{"compound": "amorphous SiO2 with 4.1 OH per nm²", "system": "reaction O-H* + Ir(acac)3 → O-Ir(acac)2* + Hacac (Ir(acac)3 = tris(acetylacetonato)iridium) at a full inhibitor layer of (dimethylamino)trimethylsilane (bound by SiMe3(NMe2) + H* → SiC3H9* + C2H7N; 2.8 per nm²), less one molecule per cell,, 1.45 nm² cell, gas at 10 Pa", "method": "transition-state theory on ωB97M-V//r2SCAN+rVV10", "remark": "not checked against measurements; one patch of a glass that a learned potential made; the slab has a lower form; with estimated vibrations", "k_B T² d ln k_des/dT for the gaseous product at 250 °C [eV]": 1.13, "log10 of the desorption rate constant of the gaseous product in s⁻¹ at 250 °C": 6.9}